Computed values

- ordered Sn0.2Ge0.8 (Imma, orthorhombic): PBEsol frequency of the lowest Γ-point optical mode (negative values denote imaginary frequencies) 46.48 1/cm
- Sc2Cd (P6_3/mmc, hexagonal): vdW-DF-cx frequency of the lowest Γ-point optical mode (negative values denote imaginary frequencies) 77.54 1/cm